Calculated properties

one N2 molecule on free-standing monolayer h-BN with a triangular nine-atom hole (six B and three N) whose 9 rim atoms each carry one H (at the transition state for passing through) was studied in HSE06-D3(BJ) on r2SCAN+rVV10 geometries (remark: a lower path may be missing), where its calculated gap between the filled and empty levels at Γ (in a periodic sheet of 96 atoms) equals 4.24 eV.